{"formula": "CrNbS4", "sg": "P-6m2, no. 187", "case": "point defect Va(S)[0] (next to 3 Cr), 24-atom cell", "xc": "DFT-r2SCAN", "density of states within about 0.4 eV of the Fermi level [states/eV per atom]": 0.486, "spin polarisation near the Fermi level [%]": 14.28, "net spin moment of the cell [μB]": 10.31, "largest spin moment on one atom [μB]": 2.399}
{"formula": "ordered Ga1.5Al0.5NAs", "sg": "Cmm2, no. 35", "xc": "revPBE+D3(BJ)", "remark": "doubtful", "density of states within about 0.4 eV of the Fermi level [states/eV per atom]": 0.117}
{"formula": "In7Bi", "sg": "P-6m2, no. 187", "case": "point defect Pb(In) (site 3 of 3), 14.3% Pb", "xc": "DFT (LDA)", "remark": "doubtful: the k-mesh, or the interpolation on it, may be too coarse", "density of states within about 0.4 eV of the Fermi level [states/eV per atom]": 0.495}
{"formula": "Si3C", "sg": "P-4m2, no. 115", "case": "point defect Va(Si)[0] (next to 4 Si), 32-atom cell", "xc": "DFT-r2SCAN", "density of states within about 0.4 eV of the Fermi level [states/eV per atom]": 0.075}
{"formula": "Fe2PtNiB2", "sg": "Fmm2", "xc": "DFT-PBE", "density of states within about 0.4 eV of the Fermi level [states/eV per atom]": 0.732, "spin polarisation near the Fermi level [%]": -32.73, "largest spin moment on one atom [μB]": 2.130}
{"formula": "Ag5CuSn2", "sg": "Pmm2, no. 25", "case": "point defect Ge(Sn) (site 1 of 2), 25% Ge", "xc": "PW91", "remark": "doubtful", "density of states within about 0.4 eV of the Fermi level [states/eV per atom]": 0.250}
{"formula": "Pd3Cu", "sg": "I4/mmm, no. 139", "case": "point defect Va(Pd)[0] (site 1 of 2), 32-atom cell", "xc": "DFT (LDA)", "remark": "doubtful", "density of states within about 0.4 eV of the Fermi level [states/eV per atom]": 1.036}
{"formula": "Cu2SnBi", "sg": "P-6m2, no. 187", "case": "point defect In(Sn), 1 in 8", "xc": "AM05", "remark": "doubtful", "density of states within about 0.4 eV of the Fermi level [states/eV per atom]": 0.399}
{"formula": "alpha-AgF2", "sg": "Pbca", "xc": "PBEsol+D3(BJ)", "density of states within about 0.4 eV of the Fermi level [states/eV per atom]": 0.559}
{"formula": "C14 HfAl2", "sg": "P63/mmc", "case": "Ta substituting for Hf, 1 in 12", "xc": "DFT-PBE", "density of states within about 0.4 eV of the Fermi level [states/eV per atom]": 0.361}
{"formula": "ordered PtS0.5Se1.5", "sg": "P-3m1, no. 164", "xc": "DFT-r2SCAN", "density of states within about 0.4 eV of the Fermi level [states/eV per atom]": 0.200}
{"formula": "NbMoSe3Te", "sg": "P3m1, no. 156", "xc": "DFT (LDA)", "density of states within about 0.4 eV of the Fermi level [states/eV per atom]": 0.482}
{"formula": "LaCuGa3", "sg": "I4mm, no. 107", "case": "point defect Co(Cu), 1 in 5", "xc": "DFT-PBEsol", "density of states within about 0.4 eV of the Fermi level [states/eV per atom]": 0.383}
{"formula": "HfNi5", "sg": "F-43m, no. 216", "case": "point defect Va(Ni)[0] (16-fold site), 24-atom cell", "xc": "DFT-PBEsol", "remark": "doubtful", "density of states within about 0.4 eV of the Fermi level [states/eV per atom]": 1.048}
{"formula": "NiPd3SiGe3", "sg": "Pm", "xc": "DFT-PBEsol", "density of states within about 0.4 eV of the Fermi level [states/eV per atom]": 0.294, "energy of mixing from Pd4SiGe3 and Ni4SiGe3 in the P21/m structure [meV/atom]": 16.86}
{"formula": "NbWSe4", "sg": "P-6m2, no. 187", "case": "point defect As(Se) (next to 3 W), 1 in 16", "xc": "rev-vdW-DF2", "density of states within about 0.4 eV of the Fermi level [states/eV per atom]": 0.574}
{"formula": "C15 LaRu2", "xc": "DFT-PBE", "density of states within about 0.4 eV of the Fermi level [states/eV per atom]": 1.447}
{"formula": "Zr3CN2", "sg": "I4/mmm", "case": "neutral Zr vacancy (next to 1 C and 5 N), 30-atom cell", "xc": "DFT-PBEsol", "density of states within about 0.4 eV of the Fermi level [states/eV per atom]": 0.226}
{"formula": "fcc titanium", "case": "point defect Ti(i)[0], 36-atom cell", "xc": "DFT-r2SCAN", "density of states within about 0.4 eV of the Fermi level [states/eV per atom]": 1.514}
{"formula": "eta-Zr4Pd2O", "case": "point defect C(O), 1 in 4", "xc": "DFT-PBE", "density of states within about 0.4 eV of the Fermi level [states/eV per atom]": 0.930}
{"formula": "TiMo2ReS8", "sg": "Pmm2, no. 25", "case": "point defect N(S) (next to 2 Mo and 1 Ti), 1 in 16", "xc": "optB88-vdW", "density of states within about 0.4 eV of the Fermi level [states/eV per atom]": 0.448}
{"formula": "CGeSi6", "sg": "P3m1, no. 156", "case": "point defect In(Ge), 1 in 4", "xc": "DFT-PBEsol", "density of states within about 0.4 eV of the Fermi level [states/eV per atom]": 0.148}
{"formula": "NbMoSe4", "sg": "Pmma, no. 51", "case": "point defect As(Se) (next to 1 Mo and 2 Nb), 1 in 16", "xc": "vdW-DF-cx", "remark": "doubtful: the cells may differ in a second way, such as a distortion that only some of them made, so their differences needn't come from the stated change", "density of states within about 0.4 eV of the Fermi level [states/eV per atom]": 0.521}
{"formula": "AgAl3", "sg": "Cmmm", "case": "neutral Al-on-Ag antisite, 32-atom cell", "xc": "DFT-PBE", "density of states within about 0.4 eV of the Fermi level [states/eV per atom]": 0.359}
{"formula": "CoAgAl", "sg": "P3m1", "xc": "DFT-PBEsol", "density of states within about 0.4 eV of the Fermi level [states/eV per atom]": 0.772, "spin polarisation near the Fermi level [%]": -39.90, "largest spin moment on one atom [μB]": 1.013}
{"formula": "Si2CGe", "sg": "Cm, no. 8", "case": "point defect Va(Si)[0] (site 1 of 6), 36-atom cell", "xc": "DFT-PBEsol", "density of states within about 0.4 eV of the Fermi level [states/eV per atom]": 0.146}
{"formula": "CuZnS4", "sg": "P2_1/c, no. 14", "xc": "revTPSS", "density of states within about 0.4 eV of the Fermi level [states/eV per atom]": 0.348}
{"formula": "Re3MoO12", "sg": "P4/mmm, no. 123", "xc": "DFT-PBE", "density of states within about 0.4 eV of the Fermi level [states/eV per atom]": 0.210}
{"formula": "TaW3GeSi7", "sg": "Cm, no. 8", "case": "point defect Va(W)[0] (site 2 of 3), 36-atom cell", "xc": "DFT-PBE", "density of states within about 0.4 eV of the Fermi level [states/eV per atom]": 0.231}
{"formula": "IrNiAs", "sg": "P4/nmm, no. 129", "xc": "revPBE", "remark": "doubtful: the average over energy may be far from the value at the Fermi level itself, and can even change the other way", "density of states within about 0.4 eV of the Fermi level [states/eV per atom]": 0.251}
{"formula": "MgAl3", "sg": "Cmmm, no. 65", "case": "point defect Al(Mg)[0], 32-atom cell", "xc": "DFT-PBEsol", "remark": "doubtful: the k-mesh, or the interpolation on it, may be too coarse", "density of states within about 0.4 eV of the Fermi level [states/eV per atom]": 0.350}
{"formula": "PtFeCo3Ni3", "sg": "C2/m, no. 12", "xc": "revPBE", "density of states within about 0.4 eV of the Fermi level [states/eV per atom]": 1.034, "spin polarisation near the Fermi level [%]": -60.58, "largest spin moment on one atom [μB]": 2.868}